Simulation summary

Formula, System, Theory, Remark, Transition level above valence band of Ge (0/-1) [eV]
normal Ge-Ge bond with added hydrogen near the Ge(001)/GeO2 interface in model 2, 0.0 Å into the Ge from interface 1, HSE06, one site in one model; a metastable level; this method missed its lab check, 0.13